Calculated properties

[r2SCAN] Bi2 S2 Se1 [Immm, no. 71]: mean atomic volume = 30.1 Å³/atom
[PBEsol] Ba1 Ga1 Mg1 Sn2 [I-4m2, no. 119]: mean atomic volume = 27.7 Å³/atom
[PBEsol] Ba2MgAu4Ge3 [C222], In substituting for Ge (5-fold site), 1 in 9: ΔE_sub = 0.04 eV
[r2SCAN] B4 C2 Co3 Rh1 Y2 [C222, no. 21]: density of states within about 0.4 eV of the Fermi energy = 0.688 states/eV per atom, mixing enthalpy with respect to I4/mmm YRh2B2C and I4/mmm YCo2B2C = 5.347 meV per atom